Simulation summary

Formula & Symmetry & Case & Method & Result \\
\hline
ordered Na$_{0.5}$K$_{1.5}$S & Fd$\bar{3}$m & - & LDA & wavenumber of the lowest-lying optical phonon at the Brillouin zone centre (negative if imaginary) -117.0 1/cm; relative permittivity ε$_r$ (electronic contribution, averaged over directions) 3.754; n$_∞$ (orientational average) 1.937; birefringence (n$_e$ − n$_o$) 0.000 \\
TaWCo$_6$ & P4/mmm & -0.8% biaxial strain parallel to (001) & EAM (force field) & ΔE vs. the undeformed cell 0.336 meV atom⁻¹; direction-averaged in-plane stress σ$_{ip}$ (positive for tension) -0.594 GPa \\